DFT results

Ta2Na2CSb2 (I4/mmm) by r²SCAN => atomic volume 21 Å3/atom
SnSm2S5 (Pbam) by PBE => atomic volume 22 Å3/atom
UB8 (R-3m) by PBE => calculated energy gap 0.0 eV
ScSO4Br (Pnma) by r2SCAN+rVV10 => net magnetic moment μ 0.0 μB per atom
KHI2 (I4/mcm) by r2SCAN+rVV10 => net magnetic moment μ 0.0 μB per atom
MnFeO3 (Pna21) by r2SCAN+U => formation energy per atom -1.8 eV per atom
Mn2SCl2 (P-3m1) by r2SCAN+rVV10 => density 3.48 g/cc, E_coh 3.96 eV per atom
Cu5Li3S5 (P3m1) by r²SCAN => atomic volume 15 Å3/atom
CsAlSiO4 (Pna21) by r2SCAN0 => net magnetic moment μ 0.0 μB per atom
CsMnCl3 (R-3m) by r2SCAN+U => net magnetic moment μ 0.0 μB per atom
HgTl4SeS2 (Cc) by HSE06 => calculated minimum vertical gap between the valence and conduction bands 1.13 eV
Ga2Pa (I4_1/amd) by r²SCAN => atomic volume 21 Å3/atom
Hg2Mg2Li3 (R-3m) by r²SCAN => atomic volume 19 Å3/atom
IrCo3O6 (R3) by r2SCAN+U => site magnetic moment (max.) 2.45 μB, μ_0M_s 0.47 T, absolute value of the spin polarization at EF 100 %, energy gain of the FM state over the most stable alternative spin configuration 6 meV per magnetic atom
CrNa2F4 (P2_1/c) by r2SCAN+U (remark: the magnetic order is undecided) => site magnetic moment (max.) 3.09 μB, μ_0M_s 0.53 T, energy gain of the FM state over the most stable alternative spin configuration 1 meV per magnetic atom
VO (Amm2) by r2SCAN+U => net magnetic moment μ 0.0 μB per atom